{"formula": "Ta(cyclo[CCHCHCHCH])(CO)4 adsorbed on Si-terminated TaSi2(10-12)", "xc": "rev-vdW-DF2", "remark": "the surface itself rearranges", "longest Ta-C bond length within the adsorbate [Å]": 2.47, "longest C-C bond length within the adsorbate [Å]": 1.45, "longest C-O bond length within the adsorbate [Å]": 1.37}